Pt3Zn2Ga (Cmmm) | r²SCAN | mean Pt Bader volume: 18.3 Å3 | mean Zn Bader volume: 10.3 Å3 | mean Ga Bader volume: 10.4 Å3